Within B3LYP-D4/C-PCM, the intermediate in the aqueous cleavage of the Si-C bond of Si(CH2SiH3)F2-CH2SiH3 (a cluster model of SiC or SiCO) by OH⁻ (3 further explicit waters, etchant at 1 mol/L, associative path; at this point: adduct) is found to have a Si–C_LG distance (LG: leaving group) of 1.883 Å, a Si–O distance to the incoming group of 1.709 Å and an angle subtended at the central atom by the added group and the leaving group of 119 degrees.

Within DFT (LDA), Si-doped rocksalt AlN with Si on 12.5% of cation sites and charge-compensating cation vacancies on 4.17% (stress-free, Al₄₀Si₆N₄₈ SQS supercell, one configuration) (remark: not checked against measurements) is found to have a cell length a of 3.991 Å.

the reaction cyclo[C(C)CHCHCHCH]* → cyclo[C(C)CCHCHCH]* + H* on Rh(111) was studied in rev-vdW-DF2 (remark: this method missed its lab check), where its transition-state energy relative to the adsorbed reactant equals 1.14 eV.

an intermediate in the gas-phase exchange of ligands between TiBr₄ and Al(C₂H₅)₃ to give Ti(C₂H₅)Br₃ and Al(C₂H₅)₂Br (singlet, both breaking and forming bonds present) was studied in r2SCAN-D4//ωB97X-D3(BJ) (remark: not checked against measurements), where its enthalpy relative to the separated reactants at 298 K equals -39.2 kJ/mol.